Calculated properties

We ran r2SCAN+SOC on Bi substituting for Sn in Ti3Sn (Pm-3m) (1 in 8) and found that its DOS near EF (about ±0.4 eV) is 1.345 states/eV per atom.
We ran HSE06 on Ga substituting for Fe (GaFe) (next to 8 Fe) in triiron aluminide (Fm-3m) (8.33% Ga-doped) and found that its DOS near EF (about ±0.4 eV) is 0.423 states/eV per atom, its spin polarization P close to the Fermi level is -54.69 %, its M_tot per cell is 29.67 μB and its largest atomic spin magnetic moment is 2.966 μB.
When ScHf2Zn3 (P4/mmm) is calculated with PBEsol, the DOS near EF (about ±0.4 eV) is 0.686 states/eV per atom.
When a neutral Y-on-Pd antisite in YPdAs2 (C2/m) (32-atom cell) is calculated with PBEsol (remark: doubtful: it relaxed to a cell whose proportions differ from the given one's by over 8%), the DOS near EF (about ±0.4 eV) is 0.515 states/eV per atom.
When BaAuGa (P213) is calculated with HISS, the DOS near EF (about ±0.4 eV) is 0.286 states/eV per atom.
We ran r2SCAN+SOC on Cd substituting for In (CdIn) (8-fold site) in La3Zn8In3 (C2/m) (substitution level 1/6) and found that its DOS near EF (about ±0.4 eV) is 0.485 states/eV per atom.
We ran HSE06 on a neutral C-on-Al antisite (CAl) (15-fold site) in Ta3CrAl2C2 (P3m1) (supercell size: 32 atoms) and found that its DOS near EF (about ±0.4 eV) is 0.328 states/eV per atom.
We ran rVV10 on TaSn2PtSe8 (Pm) and found that its DOS near EF (about ±0.4 eV) is 0.292 states/eV per atom.
When Mg3Y3LuCo2 (Pm) is calculated with PBEsol, the DOS near EF (about ±0.4 eV) is 0.914 states/eV per atom and the ΔE_mix vs. P2/m Mg3Y4Co2 and P2/m Mg3Lu4Co2 is -0.527 meV/atom.
We ran r2SCAN+D3(BJ)-ATM on Cd2TaPd9 (P4/mmm) and found that its DOS near EF (about ±0.4 eV) is 0.640 states/eV per atom.
When a neutral N vacancy (next to 1 Hf and 5 Zr) in HfZr4MoN6 (Pm) (24-atom cell) is calculated with HSE06, the DOS near EF (about ±0.4 eV) is 0.314 states/eV per atom.
We ran r2SCAN+SOC on MnFePd4Al8 (P2/m) and found that its DOS near EF (about ±0.4 eV) is 0.354 states/eV per atom, its largest atomic spin magnetic moment is 3.430 μB and its maximum absolute local orbital moment is 0.028 μB.
We ran PBEsol on ScPt5As (P4/mmm) (remark: doubtful: the average over energy may be far from the value at the Fermi level itself, and can even change the other way) and found that its DOS near EF (about ±0.4 eV) is 0.252 states/eV per atom.
We ran LAK on Ca2IrSn8 (P4/mmm) and found that its DOS near EF (about ±0.4 eV) is 0.354 states/eV per atom.
We ran HSEsol on Ge substituting for Si (GeSi) (site 1 of 2) in MoSi7C8 (I-4m2) (substitution level 1/14) and found that its DOS near EF (about ±0.4 eV) is 0.019 states/eV per atom, its M_tot per cell is 4 μB and its largest atomic spin magnetic moment is 1.143 μB.
When Pt3Pd3Ge2Si (P-6) is calculated with HSE06, the DOS near EF (about ±0.4 eV) is 0.157 states/eV per atom, the shear modulus (VRH average) is 52.51 GPa, the VRH Young's modulus is 144.7 GPa, the C11 is 265.2 GPa, the C12 is 179.6 GPa and the C13 is 176.2 GPa.
When TiAuIn2 (P4/mmm) is calculated with v2-sregTM, the DOS near EF (about ±0.4 eV) is 0.551 states/eV per atom.
We ran PBEsol on Pd substituting for Rh (PdRh) in Fe4RhNi3 (Pmma) (substitution level 1/4) and found that its DOS near EF (about ±0.4 eV) is 1.065 states/eV per atom, its spin polarization P close to the Fermi level is -15.01 %, its M_tot per cell is 50.35 μB and its largest atomic spin magnetic moment is 2.659 μB.
When Cd substituting for Al (CdAl) in Ti3Mo3PtAl (R3) (substitution level 1/4) is calculated with HSE06, the DOS near EF (about ±0.4 eV) is 0.607 states/eV per atom.
We ran optB88-vdW on W substituting for Ti in TiNi2ZnAl4 (C2/m) (1 in 4) and found that its DOS near EF (about ±0.4 eV) is 0.344 states/eV per atom.
We ran PBEsol on Si substituting for Ga (SiGa) (site 1 of 2) in ordered Hf0.5Ti0.5FeIrGa (P-4m2) (substitution level 1/8) and found that its DOS near EF (about ±0.4 eV) is 0.543 states/eV per atom, its spin polarization P close to the Fermi level is 5.17 %, its M_tot per cell is 0.287 μB and its largest atomic spin magnetic moment is 0.047 μB.
When a neutral Pd-site vacancy (VPd) in CaPd2Ag4 (I4/mmm) (supercell size: 28 atoms) is calculated with HISS, the DOS near EF (about ±0.4 eV) is 0.247 states/eV per atom.
When Hf2MnO3 (P-62c) is calculated with r2SCAN+rVV10, the DOS near EF (about ±0.4 eV) is 0.221 states/eV per atom, the largest atomic spin magnetic moment is 3.951 μB and the ΔE_mix vs. P-62m HfO and P-62m MnO is -20.16 meV/atom.
We ran LDA on Pt4Ni4Ge5Si3 (Cm) and found that its DOS near EF (about ±0.4 eV) is 0.329 states/eV per atom.
We ran rev-vdW-DF2 on Lu substituting for Y (LuY) (next to 6 Zn) in YZnSn (P63/mmc) (substitution level 1/12) and found that its DOS near EF (about ±0.4 eV) is 0.204 states/eV per atom.
When a neutral C interstitial in HfPt2Ag (P4/mmm) (32-atom cell) is calculated with r2SCAN+rVV10, the DOS near EF (about ±0.4 eV) is 0.268 states/eV per atom.
When LaPtGa3 (Fmm2) is calculated with PBEsol, the DOS near EF (about ±0.4 eV) is 0.460 states/eV per atom.
When HfPd14Ag (P4/mmm) is calculated with HSE06, the DOS near EF (about ±0.4 eV) is 0.729 states/eV per atom.
We ran BLYP on NaAlSi (P4/nmm) and found that its DOS near EF (about ±0.4 eV) is 0.136 states/eV per atom.
When Y substituting for Ca (YCa) in Ca2Pd3Ag (R-3m) (12.5% Y-doped) is calculated with BLYP, the DOS near EF (about ±0.4 eV) is 0.403 states/eV per atom.
We ran r2SCAN on Ag substituting for Al (AgAl) in H-phase Ti2AlN (25% Ag-doped) and found that its DOS near EF (about ±0.4 eV) is 0.444 states/eV per atom.
We ran PBEsol on a neutral Co-on-Pd antisite (CoPd) in Co2Pd (P-62m) (supercell size: 36 atoms) and found that its DOS near EF (about ±0.4 eV) is 0.937 states/eV per atom, its spin polarization P close to the Fermi level is -68.98 %, its M_tot per cell is 48.07 μB and its largest atomic spin magnetic moment is 1.851 μB.